Computed values

DFT (r2SCAN) predicts that Si at 7.9 atoms per nm² sandwiched by CsCl-type RuAl(110) on either side (listed from the bottom up, close-packed rows parallel) (remark: an idealized interface) has a net Bader charge per area of the Si of 4.4 e/nm².
r2SCAN+rVV10 predicts that the reaction SiH3CH3(g) → SiH2CH3* + H* (dissociative adsorption; SiH2CH3 goes to the C atom and H to the Si atom) at the two atoms of one dimer (bare Si and bare C) on clean Si(001)-(2×1) (2.36 nm² cell) has a zero-point correction to the activation barrier (from the adsorbed state) of 0.00 eV, a zero-point correction to the transition-state energy (relative to the separated reactants) of 0.03 eV, a zero-point correction to the adsorption energy before reaction of 0.03 eV and a zero-point correction to the reaction energy (from the separated reactants to the product) of 0.06 eV.